DFT results

Calculations on an Al dopant on a Ge site (Al_Ge) in BaGa₂Ge₂O₈ (P2₁/c, #14) (Wyck. 4e, frac. coords [0.06, 0.08, 0.74]) with r²SCAN with HSE06 band edges (remark: further charges may be stable) yield an emission FWHM at 300 K for electron capture in charge state 0 of 0.71 eV.

Calculations on a F dopant on an O site (F_O) in 2H-barium nickel trioxide with r²SCAN with HSE06 band edges (remark: further charges may be stable) yield a luminescence band width at 300 K for capture of a hole by the defect with charge 0 of 0.56 eV.

Calculations on a Co dopant on a Mg site (Co_Mg) in Mg₂ZnP₂ (P3m1, #156) (Wyckoff position 1a (0, 0, 0)) with r²SCAN with HSE06 band edges (remark: further charges may be stable) yield a luminescence band width at 300 K for capture of a hole by the defect with charge -1 of 0.36 eV.

With r²SCAN with HSE06 band edges, we obtain for a Mg dopant on an Y site (Mg_Y) in La₃YO₆ (Ia-3, #206) (remark: further charges may be stable) an emission FWHM at 300 K for electron capture in charge state 0 of 0.70 eV.